Calculated properties

at 0 K, r2SCAN gives BaGa2GeS6 (#1) a max. clamped EO coefficient r_ij of 4.88 pm/V, a maximum ratio of clamped n³r to the dielectric constant in the field direction of 4.53 pm/V and a n³r^S in the optimum orientation of 58.6 pm/V.

at 0 K, r2SCAN predicts that chalcopyrite BeSiAs2 has a max. clamped EO coefficient r_ij of 0.94 pm/V, a clamped (n³r/ε)_max with ε along the field of 2.64 pm/V and a maximum clamped electro-optic figure of merit n³r of 28.1 pm/V.

at 0 K, r2SCAN+rVV10 predicts that Mg2Ti3O8 (#159) has a max. clamped EO coefficient r_ij of 9.71 pm/V, a maximum clamped electro-optic figure of merit n³r of 92.9 pm/V and a clamped (n³r/ε)_max with ε along the field of 2.77 pm/V.

at 0 K, r2SCAN+rVV10 predicts that AgAlCl4 (#82) has a max. clamped EO coefficient r_ij of 4.12 pm/V, a maximum clamped electro-optic figure of merit n³r of 19.2 pm/V and a clamped (n³r/ε)_max with ε along the field of 4.144 pm/V.